Computed values

We ran DFT-r2SCAN on V23C6 [Fm-3m] (remark: without LO-TO splitting) and found that its ω_max(Γ) is 594 cm-1.

When Mg0.5Zn0.5O (alloy) is measured, the band gap is 4.5 eV (film). When ordered Mg0.5Zn0.5O [I-42d] is calculated with DFT-r2SCAN, the theoretical electronic band gap is 2.6 eV.